r2SCAN meta-GGA run on Pb₂CGe (P4̄m2, #115) finished: average DOS within approximately ±0.2 eV of the Fermi level = 0.222 states/eV per atom
HSE06 hybrid DFT run on FrScO₂ (I4̄2d, #122) (remark: without LO-TO splitting) finished: ω_max(Γ) = 771 cm^-1
PBEsol+D3(BJ) run on Ba₂HfSe₄ (I4/mmm, #139) (remark: without LO-TO splitting) finished: ω_max(Γ) = 260 cm^-1
HSE06 hybrid DFT run on TiIrCuGa (F4̄3m, #216) finished: average DOS within approximately ±0.2 eV of the Fermi level = 0.638 states/eV per atom, avg. Fermi velocity v_F = 3.857 10⁵ m/s
r2SCAN meta-GGA run on Ba2SrB2O6 (R-3m) (remark: without LO-TO splitting) finished: ω_max(Γ) = 1226 cm^-1
r2SCAN meta-GGA run on MgZn₆In (P6̄m2, #187) finished: density ρ = 6.677 g/cm³, average nearest-neighbour interatomic distance = 2.729 Å, a = 5.911 Å, c = 4.368 Å, mean distance d_avg of the 12 nearest atoms from the Zn site = 2.854 Å
HSE06 hybrid DFT run on Mg₃RuNi₂In₃ (P6̄2m, #189) finished: average DOS within approximately ±0.2 eV of the Fermi level = 0.364 states/eV per atom
HSE06 hybrid DFT run on SrCa₂NP (P4/mmm, #123) finished: heat of formation = -0.97 eV/atom
PET-MAD-S 1.6 (machine-learned potential) run on MgZnO2 (Cmmm) finished: volume per atom = 12.3 Å³ per atom
HSE06 hybrid DFT run on SrLaAsS (R3m, #160) finished: calculated minimum direct band gap = 1.631 eV
r2SCAN meta-GGA run on PbGeSi₄ (P3m1, #156) (remark: without LO-TO splitting) finished: ω_max(Γ) = 473 cm^-1
optB88-vdW run on Ba4PtPd (C2/m) finished: volume per atom = 45.0 Å³ per atom
r2SCAN meta-GGA run on TaIr₅ (Cmmm, #65), (001)-plane biaxial strain: -0.75% (remark: without LO-TO splitting) finished: ω_max(Γ) = 214 cm^-1
DD-RSH-CAM run on N₂O (Pnma, #62), pressurized to 4 GPa finished: calculated energy band gap = 10.42 eV
r2SCAN meta-GGA run on Rb₂BeO₂ (Ibam, #72) (remark: without LO-TO splitting) finished: ω_max(Γ) = 784 cm^-1
TASK run on Sn₂Ge₂Se₃Te (Pm, #6), +1.5% [010] uniaxial strain finished: calculated minimum direct band gap = 1.143 eV